[PET-OMat-S (machine-learned potential)] Cu3NbS3Se (R3m): lowest zone-centre optic mode frequency (negative when imaginary) = 83.17 cm⁻¹
[vdW-DF-C09] MoCo2Ni (P4/mmm): lowest zone-centre optic mode frequency (negative when imaginary) = 143.5 cm⁻¹
[HSE06] Ag6Cu (R-3): lowest zone-centre optic mode frequency (negative when imaginary) = 83.46 cm⁻¹
[PBEsol] Y6MoO12 (R-3): lowest zone-centre optic mode frequency (negative when imaginary) = 108.8 cm⁻¹, average high-frequency dielectric constant = 4.917, directionally averaged long-wavelength refractive index = 2.217, birefringence (ne − no) = -0.061
[PET-OMat-S (machine-learned potential)] CrCu2Pd (Fm-3m) (remark: not the ground state): lowest zone-centre optic mode frequency (negative when imaginary) = 152.3 cm⁻¹
[SevenNet-0 (machine-learned potential)] AgHoO2 (R-3m) (remark: not the ground state): lowest zone-centre optic mode frequency (negative when imaginary) = 40.12 cm⁻¹
[EAM (force field)] Co2Pd2Pt (I4mm): lowest zone-centre optic mode frequency (negative when imaginary) = 80.06 cm⁻¹
[PET-MAD-S 1.6 (machine-learned potential)] Mg4Zn2STe5 (P3m1): lowest zone-centre optic mode frequency (negative when imaginary) = -84.34 cm⁻¹